crystal & symmetry & system & functional & remark & relaxation volume for q = -1, E$_F$ at the VBM [Å³] & relaxation volume for q = -1, E$_F$ at the CBM [Å³] & dE_f/dε_∥ ((001) biaxial strain, tension positive, charge state -1, E$_F$ = E$_{VBM}$) [meV/%] & rate of change of formation energy with axial tensile strain, stress applied along [100] only, charge -1, electron chemical potential at the valence band maximum [meV/%] \\
\hline
monoclinic HfO2 & P21/c & Ba on Hf's site next to interstitial Li, in its lowest form at each charge & hybrid DFT (HSE06) & not checked against measurements & 25.2 & 25.1 & -400 & -186 \\